AgInTe2(110) with a CdZnTe2(100) [zincblende (110)] overlayer / r2SCAN+rVV10 / work per unit area to separate the interface into two free surfaces: 0.783 J/m2 / closest atomic contact across the interface: 2.62 Å / interfacial dipole: 0.0191 eV
ilmenite-type CaSnO3(01-12) with a Ru2Si(001) overlayer, lattice match 2 / r2SCAN+rVV10 (remark: this method failed a lab check: work of separation) / work per unit area to separate the interface into two free surfaces: 1.71 J/m2
Ag2BaGeS4(110) with a HfS2(0001) overlayer / r2SCAN+rVV10 / work per unit area to separate the interface into two free surfaces: 0.387 J/m2 / closest atomic contact across the interface: 2.47 Å / interfacial dipole: 0.766 eV
Pm-3m Pd3Sn(100) on Fm-3m Cu(100), fit 4 / r2SCAN+rVV10 / work per unit area to separate the interface into two free surfaces: 3.41 J/m2 / closest atomic contact across the interface: 2.39 Å / work function of Pd3Sn minus that of Cu: 0.440 eV